{"compound": "Be2 Hg1 Te4 Zn1 (11-20) surface", "space_group": "P3m1", "system": "6.3 Å film", "method": "HISS", "remark": "doubtful: it includes the strain energy of another functional's geometry", "surface energy σ [J/m^2]": 0.21}
{"compound": "In1 Pd2 Sb1 Zr2", "space_group": "I-42d", "method": "DFT (r2SCAN)", "hole effective mass (harmonic mean over directions) [mₑ]": 0.614}
{"compound": "Pd2 Pt9 Ru1", "space_group": "P4/mmm", "system": "Pt-site Cu (Cu_Pt) (site 1 of 4), 1 in 18", "method": "hybrid DFT (HSE06)", "remark": "doubtful: it includes the strain energy of another functional's geometry", "substitutional energy [eV]": -0.40}
{"compound": "Cu4 Ge1 Mg2 S1 Se7 Si1", "space_group": "Pm", "method": "DFT (PBEsol)", "me* [mₑ]": 0.09}
{"compound": "L12 PdCu3", "space_group": "Pm-3m", "system": "Cr substituting for Cu, 1 in 24", "method": "DFT (r2SCAN)", "remark": "doubtful", "electron spin polarization in an energy window around EF [%]": 15.17, "net spin magnetisation per cell [Bohr magnetons]": 3.792, "largest on-site spin moment [Bohr magnetons]": 3.487}
{"compound": "NaO2Cl", "space_group": "C2/c", "method": "hybrid DFT (HSE06)", "separation of the closest pair of atoms [Å]": 1.559}
{"compound": "Ti3Te", "space_group": "Pm-3n", "system": "neutral Ti-on-Te antisite, 32-atom cell, Ti-rich", "method": "hybrid DFT (HSE06)", "remark": "doubtful: it includes the strain energy of another functional's geometry", "formation enthalpy [eV]": 0.08}
{"compound": "Li2AgBiCl6", "space_group": "R3", "system": "neutral Li interstitial, 30-atom cell", "method": "RS-DDH", "calculated maximum gap around the Fermi energy [eV]": 2.585, "calculated gap between the highest occupied and lowest unoccupied levels [eV]": 2.585, "net spin magnetisation per cell [Bohr magnetons]": 1, "largest on-site spin moment [Bohr magnetons]": 0.405}
{"compound": "Ni2 Pb4 Zn1", "space_group": "C2/m", "method": "DFT (r2SCAN)", "volume [Å³/atom]": 21.9}
{"compound": "Li3 Ni2 O6 Sb1", "space_group": "C2/m", "method": "mTASK", "net magnetization [μB/atom]": 0.33}
{"compound": "Ir1 Rh1 W2 (100) surface", "space_group": "I4/mmm", "system": "7.7 Å film", "method": "rMS-RPBEl", "remark": "doubtful: it includes the strain energy of another functional's geometry", "surface energy σ [J/m^2]": 3.53}
{"compound": "Mo2 Ti1", "space_group": "P-3m1", "method": "DFT-LDA", "remark": "doubtful: it includes the strain energy of another functional's geometry", "formation energy per atom [eV atom⁻¹]": -0.13}